- Ti4Mn3Ir intermetallic (space group Pmmm, no. 47): r²SCAN Bader partial charge averaged over Ti sites 1.25 e, Bader partial charge averaged over Mn sites -0.99 e, Bader partial charge averaged over Ir sites -2.03 e
- nickel cobalt selenide (NiCoSe4) (space group P21/c, no. 14): r²SCAN Bader partial charge averaged over Ni sites 0.61 e, Bader partial charge averaged over Co sites 0.59 e, Bader partial charge averaged over Se sites -0.30 e
- C17H13N3O (space group P-1, no. 2): r2SCAN+rVV10 Bader partial charge averaged over C sites 0.22 e, Bader partial charge averaged over H sites 0.11 e, Bader partial charge averaged over O sites -1.16 e, Bader partial charge averaged over N sites -1.30 e
- C6H5AlO6P2 (space group P21/c, no. 14): r2SCAN+rVV10 Bader partial charge averaged over Al sites 2.61 e, Bader partial charge averaged over H sites 0.20 e, Bader partial charge averaged over C sites -0.25 e, Bader partial charge averaged over P sites 3.72 e, Bader partial charge averaged over O sites -1.59 e
- thallium manganese tin oxide (TlMn2SnO6) (space group P1, no. 1): r2SCAN+U Bader partial charge averaged over Tl sites 1.60 e, Bader partial charge averaged over Mn sites 1.69 e, Bader partial charge averaged over Sn sites 2.52 e, Bader partial charge averaged over O sites -1.25 e
- titanium vanadium oxide (TiV3O8) (space group Cc, no. 9): r2SCAN+U Bader partial charge averaged over Ti sites 2.35 e, Bader partial charge averaged over V sites 2.21 e, Bader partial charge averaged over O sites -1.12 e
- SrCaSn intermetallic (space group P21/m, no. 11): r²SCAN Bader partial charge averaged over Sr sites 1.33 e, Bader partial charge averaged over Ca sites 1.29 e, Bader partial charge averaged over Sn sites -2.62 e
- cesium palladium uranium telluride (Cs2Pd2UTe4) (space group C2/m, no. 12): r2SCAN+rVV10 Bader partial charge averaged over Cs sites 0.74 e, Bader partial charge averaged over Pd sites -0.23 e, Bader partial charge averaged over U sites 1.71 e, Bader partial charge averaged over Te sites -0.68 e
- cesium magnesium manganese chloride (Cs3MgMn2Cl9) (space group R3m, no. 160): r2SCAN+U+rVV10 Bader partial charge averaged over Cs sites 0.88 e, Bader partial charge averaged over Mg sites 1.74 e, Bader partial charge averaged over Mn sites 1.44 e, Bader partial charge averaged over Cl sites -0.81 e
- barium nickel silicide (BaNiSi) (space group Pnma, no. 62): r²SCAN Bader partial charge averaged over Ba sites 1.23 e, Bader partial charge averaged over Ni sites -0.70 e, Bader partial charge averaged over Si sites -0.53 e
- lanthanum platinum oxide (La2Pt2O7) (space group Fd-3m, no. 227): r²SCAN Bader partial charge averaged over La sites 2.17 e, Bader partial charge averaged over Pt sites 1.61 e, Bader partial charge averaged over O sites -1.08 e
- plutonium rhenium boride (PuReB2) (space group Pnma, no. 62): r²SCAN Bader partial charge averaged over Pu sites 1.31 e, Bader partial charge averaged over Re sites -0.01 e, Bader partial charge averaged over B sites -0.65 e
- palladium indium telluride (Pd6In2Te) (space group P-62m, no. 189): r²SCAN Bader partial charge averaged over Pd sites -0.28 e, Bader partial charge averaged over In sites 0.69 e, Bader partial charge averaged over Te sites 0.30 e
- NaAcW2O8 (space group I-4): r²SCAN Bader partial charge averaged over Na sites 0.91 e, Bader partial charge averaged over Ac sites 2.42 e, Bader partial charge averaged over W sites 2.98 e, Bader partial charge averaged over O sites -1.16 e
- Cs2Rb2V2O7 (space group C2/m): r²SCAN Bader partial charge averaged over Cs sites 0.87 e, Bader partial charge averaged over Rb sites 0.88 e, Bader partial charge averaged over V sites 2.21 e, Bader partial charge averaged over O sites -1.13 e
- MnPd6Pt intermetallic (space group Fm-3m, no. 225): r²SCAN Bader partial charge averaged over Mn sites 1.00 e, Bader partial charge averaged over Pd sites -0.12 e, Bader partial charge averaged over Pt sites -0.25 e
- CsNaThI6 (space group P-31c): r2SCAN+rVV10 Bader partial charge averaged over Cs sites 0.84 e, Bader partial charge averaged over Na sites 0.87 e, Bader partial charge averaged over Th sites 2.27 e, Bader partial charge averaged over I sites -0.66 e
- sodium magnesium titanium chloride (NaMgTiCl6) (space group C2/c, no. 15): r2SCAN+U Bader partial charge averaged over Na sites 0.90 e, Bader partial charge averaged over Mg sites 1.74 e, Bader partial charge averaged over Ti sites 1.94 e, Bader partial charge averaged over Cl sites -0.76 e
- BaO7S2 (space group P-1, no. 2): r²SCAN Bader partial charge averaged over Ba sites 1.77 e, Bader partial charge averaged over S sites 3.99 e, Bader partial charge averaged over O sites -1.39 e
- Cu8ZnIn2 intermetallic (space group Immm, no. 71): r²SCAN Bader partial charge averaged over Cu sites -0.12 e, Bader partial charge averaged over Zn sites 0.22 e, Bader partial charge averaged over In sites 0.36 e
- Ca2IrAu intermetallic (space group P4/mmm, no. 123): r²SCAN Bader partial charge averaged over Ca sites 1.33 e, Bader partial charge averaged over Ir sites -1.60 e, Bader partial charge averaged over Au sites -1.06 e
- potassium gallium sulfide (K3GaS3) (space group P21/c, no. 14): r2SCAN+rVV10 Bader partial charge averaged over K sites 0.81 e, Bader partial charge averaged over Ga sites 1.26 e, Bader partial charge averaged over S sites -1.23 e
- CuAgAl intermetallic (space group P21/m, no. 11): r²SCAN Bader partial charge averaged over Cu sites -0.43 e, Bader partial charge averaged over Ag sites -0.74 e, Bader partial charge averaged over Al sites 1.17 e
- CeCo4B (space group P6/mmm): r²SCAN Bader partial charge averaged over Ce sites 1.36 e, Bader partial charge averaged over Co sites -0.22 e, Bader partial charge averaged over B sites -0.48 e